First-principles data

* ZnO, copper-indium pair (Cu(Zn)–In(Zn)), +1 charge state, S = 1/2, symmetry close to C1: PBEsol on HSE06 geometries summed spin population Σρ(Cu) 0.58 electrons, summed spin population Σρ(In) 0.00 electrons, summed spin population Σρ(O) 0.38 electrons, summed spin population Σρ(Zn) 0.04 electrons
* alpha-Al2O3 (R-3c), lanthanum-yttrium pair (La(Al)–Y(Al)), charge +2, spin 1, about C1 symmetry, nucleus: O with 3 Al at 1.88 to 1.97 Å, 1 O at 2.14 Å and 1 Y at 2.52 Å, 7.27 Å from the atom with the most spin: HSE06 oxygen-17 hyperfine interaction tensor eigenvalue closest to zero 11.0 MHz, oxygen-17 hyperfine interaction tensor eigenvalue with the middle absolute value 11.1 MHz, ¹⁷O principal hyperfine coupling constant (largest in magnitude) -114 MHz, core correction A_1c to the ¹⁷O Fermi-contact hyperfine coupling 35.2 MHz
* Sc in place of one Ru atom 2.3 Å below the stepped Ru(10-15) surface: BEEF-vdW on rescaled rev-vdW-DF2 geometries (remark: the same calculation in rev-vdW-DF2 missed its lab check on pure metals) formation energy of substitutional Sc on the Ru site (referenced to the elemental solids) -0.82 eV, ΔE_seg (this site minus the equivalent site at 3.9 Å depth) -0.22 eV
* Si atom dissolved interstitially in amorphous TaN, relaxation started from the biggest holes in the network, averaged over sites: PBEsol on r2SCAN geometries (remark: the same calculation in r2SCAN missed its lab check; a learned potential made the glass; the glass settled further at some sites; a lower path may be missing; an estimate, as the glass settled further at some sites; single hops understate the barrier to diffusion) dissolution energy at the saddle point of the lowest-barrier hop, relative to bulk Si 1.95 eV
* α-quartz GeO2, nitrogen-yttrium pair (N(O)–Y(Ge)), charge 0, spin 1, about C1 symmetry, nucleus: O with 1 Ge at 1.70 Å and 1 Y at 2.08 Å, 2.91 Å from the atom with the most spin: HSE06 isotropic ¹⁷O HFCC -4.15 MHz, electron–nuclear dipolar coupling constant T for ¹⁷O (A∥ = A_iso + 2T) -1.98 MHz, C_Q(¹⁷O) -6.04 MHz, electric field gradient asymmetry parameter 0.12, spin density integrated over the atom's Voronoi cell 0.021 electrons, local s-channel spin population (PAW-sphere projection) 0.001 electrons
* V_Ga near the interface of HfO2 with the (110) face of GaAs, GaAs side of interface 2 (lower (110) face, against HfO2), 1.1 Å deep, coordinated by 3 As + 1 O: HSE06 (remark: one site in one model; shallow levels aren't counted; includes a wider rearrangement of the stack; the defect moves or rebonds away from this site) equilibrium charge state with E_F = E_VBM of GaAs 0.00 e, thermodynamically stable charge state at E_F = E_CBM in GaAs -3 e
* adsorbate-free TiN(100), ordered monolayer of the carboxylic acid C8H8O2 (R-COOH → RCOO* + ½ H2, R = benzyl), 1-molecule cell, 3.74 molecules/nm²: r2SCAN+rVV10 on rev-vdW-DF2 geometries (remark: this kind of calculation missed its lab check; such changes were mostly too negative) work function difference (coated minus uncoated) 0.52 eV
* GaAs, arsenic-beryllium pair (As(Ga)–Be(Ga)), charge 0, spin 1/2, about Cs symmetry, nucleus: As with 4 As at 2.52 to 2.58 Å, part of the defect, 2.58 Å from the atom with the most spin: r2SCAN on HSE06 geometries ⁷⁵As NQCC -17.8 MHz, spin density integrated over the atom's Voronoi cell 0.048 electrons
* InGaZnO4, recoiling O atom, layered, Ga/Zn-ordered structure, axes b < a < c, bonded to 2 Ga and 2 Zn, 182-atom cell at 0 K, kicked along [0.54 1 0.46], 52° from pointing at a bonded neighbour, on a line that passes 1.1 Å from the In atom 4.6 Å ahead, one trajectory after a recoil of 14.3 eV: PBEsol on r2SCAN geometries (remark: not checked against measurements) stored energy of the relaxed damage 5.09 eV
* clean Y2O3(111), bixbyite (D5_3) structure, reaction Y* + 3 CH3OH(g) → Y vacancy holding 3 H + Y(OCH3)3(g) at a top Y atom (originally bonded to 5 O), lateral cell area of 1.94 nm²: rev-vdW-DF2//r2SCAN+rVV10 (remark: r2SCAN+rVV10 missed its lab check on which materials etch) net reaction energy per atom removed 1.36 eV
* HfSiO4 (I41/amd), N on O's site next to Ti on Hf's site, charge 0, spin 1/2, about Cs symmetry, nucleus: Si with 3 O at 1.62 to 1.63 Å and 1 N at 1.73 Å, 1.73 Å from the atom with the most spin: r2SCAN on HSE06 geometries spin density integrated over the atom's Voronoi cell 0.011 electrons
* HfI* → Hf* + I* on HfN(100) (Hf/N termination): optB88-vdW//rev-vdW-DF2 (remark: this method puts whole depositions too far uphill) ΔE_rxn (species adsorbed separately) 0.46 eV
* W segregant at the Ta-terminated Cu(111)/WC-type TaN(0001) coincidence interface, site of lowest segregation energy, one solute atom per 0.66 nm², near-coincidence match of 4:3 surface cells, in-plane rotation 30°, misfit accommodated by straining TaN -0.6% and -0.6%: r²SCAN (remark: an idealized interface, with no sites tried inside the TaN) shortest W–Cu interatomic distance involving the solute 2.46 Å, shortest W–Ta interatomic distance involving the solute 2.55 Å, W solute charge from Bader analysis 0.14 e, Voronoi cell volume of the W solute 13.3 Å³
* parallel-plate capacitor of wurtzite-type Ga0.67Sc0.33N(0001) with both Ag(111) plates grounded, single-domain film of 8 cation layers, minority cations ordered in zigzag chains, sharp interfaces, fcc Ag electrodes strained to the film lattice: r2SCAN+rVV10 (remark: not checked against measurements) polarisation along the film normal at mid-thickness as a proportion of its bulk value 97 %
* amorphous oxide of In and Zn in the atomic ratio 1:2, O atom (bonded to 3 In and 1 Zn; 3.19 Å from the defect) at interstitial H (charge -1; as a hydroxyl; nearest metals In at 2.5 Å, In at 2.6 Å, In at 2.8 Å, In at 2.9 Å and In at 3.3 Å): r²SCAN (remark: not checked against measurements; a learned potential made the glass; metals trap two of the electrons, and in HSE06 such forms are almost never as stable as charge +1; includes a lasting rearrangement of the glass; without the cell's charged background, about 0.2 eV higher per unit of positive charge; with the core hole its sign may differ) O 1s XPS binding energy shift (initial-state approximation) referenced to the mean of all O sites in the defect-free film -0.41 eV, O 1s BE shift (initial state only, same atom, defective minus pristine) 0.12 eV
* non-crystalline HfO2 layer over a non-crystalline InGaZn4O7 underlayer, Ga atom (bonded to 6 O at 1.89 to 2.29 Å; 3.3 Å from the defect's centre; 0.2 Å into the amorphous InGaZn4O7 from the interface) at an O vacancy with added NH (charge +6; 1.6 Å into the amorphous InGaZn4O7 from the interface) in a stack: PBEsol ΔSCF on HSE06 geometries (remark: atoms' shifts narrowly missed their lab check; one small model of the interface; includes a wider rearrangement of the stack; an unsure alignment; atoms move off their sites; the passivant doesn't stay bonded at the defect) Ga 2p core-level shift with respect to the mean binding energy in the interior of a-InGaZn4O7 without the defect 0.21 eV, ΔE_init(Ga 2p) relative to the mean binding energy inside defect-free a-InGaZn4O7 0.26 eV, total minus initial-state Ga 2p BE shift, both measured from the mean line inside the amorphous InGaZn4O7 with the defect absent -0.05 eV
* amorphous oxide of In and Ga in the atomic ratio 1:5, O atom (bonded to 3 Ga at 1.87 to 2.02 Å), pristine structure from quench run 7: HSE06 on r2SCAN geometries (remark: such values missed their lab check; a learned potential made the glass) C_Q (e²qQ/h) of ¹⁷O 6.88 MHz
* V_O+F near the a-Al2O3/SnO(001) interface, within non-crystalline Al2O3, 1.1 Å from interface no. 1: r2SCAN+rVV10 (remark: one site in one model; not checked against measurements) defect passivation energy with a reservoir of F2 molecules and a mid-gap Fermi level in SnO (negative for an exothermic reaction) -6.04 eV, ΔE_pass for HF → 1/2 H2 passivation (exothermic < 0), E_F at midgap of SnO -3.23 eV
* ligand-exchange pathway from Ta(CH3)3I2 + Al(CH3)3 to Ta(CH3)4I + Al(CH3)2I in the gas phase: transition-state theory with Eckart tunneling on PBE0-D3(BJ)//ωB97X-D3(BJ) (remark: not checked against measurements; a lower saddle may exist; overstated, as the saddle lies below the reactants) common logarithm of the high-pressure limiting rate coefficient in cm³ molecule⁻¹ s⁻¹ at 100 °C -14.4, common logarithm of the high-pressure limiting rate coefficient in cm³ molecule⁻¹ s⁻¹ at 200 °C -14.5, common logarithm of the high-pressure limiting rate coefficient in cm³ molecule⁻¹ s⁻¹ at 300 °C -14.6, common logarithm of the high-pressure limiting rate coefficient in cm³ molecule⁻¹ s⁻¹ at 400 °C -14.6
* hydroxylated α-cristobalite SiO2(101) (single silanols, 4.9 OH/nm²), band of the O-H stretch of weakly hydrogen-bonded OH bonded to Si (one mode per cell) at the reacting site after the step O-MoCl4* + H2S → O-MoCl3(SH)* + HCl (earlier: MoCl5 binds at O-H and loses Cl as HCl), lateral cell size 1.6 nm²: r2SCAN+rVV10 (remark: such values missed their lab check in r2SCAN+rVV10; the product may have lower forms) band position (harmonic approximation) 3685 1/cm, harmonic wavenumber after deuteration (H → D) 2684 1/cm
* rock-salt AlN co-doped with 8.33 at.% Sr and 8.33 at.% Hf (cation basis), fully relaxed Al40Sr4Hf4N48 supercell, one special quasi-random structure: HSE06 on r2SCAN+rVV10 geometries (remark: the same calculation in r2SCAN+rVV10 missed its lab check) energy difference from the wurtzite phase, E − E_wurtzite 378.2 meV per formula unit
* pristine β-Si3N4(10-10), N atom (in C2H6N; bonded to 2 C, and to Si of the surface) of reacted Hf(NMe2)4 (split into C6H17HfN3 (on N and Si), H (on N) and C2H6N (on Si)), adsorbate coverage of 0.76 per nm²: r2SCAN ΔSCF on r2SCAN+rVV10 geometries (remark: its lab check passed, but had no case like this; other products may be lower) E_B(N 1s) (adsorbate-free surface E_vac = 0, calibrated to one experimental line) 404.66 eV, N 1s BE shift from the substrate signal 1.15 eV, initial-state contribution to the substrate-referenced nitrogen 1s binding-energy shift 0.72 eV, final-state term of ΔE_B(N 1s) relative to the substrate peak 0.43 eV
* Ti5Si3 (P63/mcm), Ga migration by the vacancy mechanism, on Ti's site, paired with a vacancy of Ti: r²SCAN (remark: not checked against measurements) solute–vacancy binding enthalpy at 0 K (positive when the pair is bound) 0.22 eV
* AlN, hafnium-yttrium pair (Hf(Al)–Y(Al)), charge 0, spin 1/2, about C1 symmetry, nucleus: N with 2 Al at 1.82 to 1.84 Å, 1 Hf at 2.02 Å and 1 Y at 2.19 Å, 2.02 Å from the atom with the most spin: r2SCAN on HSE06 geometries (remark: in a test radical the isotropic part was over 25% off the all-electron value) ¹⁴N Fermi contact hyperfine constant 3.38 MHz, ¹⁴N anisotropic hyperfine constant b (A∥ = a + 2b) 1.91 MHz